HSE06+D3 gives ScZnAsO (space group R3̄m) a computed bandgap energy of 1.01 eV.
HSE06 gives KZnP (space group P6₃/mmc) a computed bandgap energy of 1.67 eV.